Within rev-vdW-DF2, CCHCHCC* dissociation into CCHCHC* and C* on Ru(0001) is found to have a r‡(C–C), breaking bond of 2.01 Å, an absolute value of the transition-state imaginary frequency, frozen slab of 273 1/cm, a net Bader charge of the adsorbate at the transition state of -1.37 e and an E_ZPE(TS) − E_ZPE(IS) of -0.07 eV.
Within rev-vdW-DF2, the dissociation step *C2H5 → *CH3 + *CH2 on the (321) facet of Mo is found to have a r‡(C–C), breaking bond of 2.14 Å, an absolute value of the transition-state imaginary frequency, frozen slab of 456 1/cm, a net Bader charge of the adsorbate at the transition state of -0.77 e and an E_ZPE(TS) − E_ZPE(IS) of -0.15 eV.
Within rev-vdW-DF2, dissociation of adsorbed C2H6 into 2 adsorbed CH3 on Ir(211) is found to have a r‡(C–C), breaking bond of 1.95 Å, an absolute value of the transition-state imaginary frequency, frozen slab of 667 1/cm, a net Bader charge of the adsorbate at the transition state of 0.06 e and an E_ZPE(TS) − E_ZPE(IS) of -0.09 eV.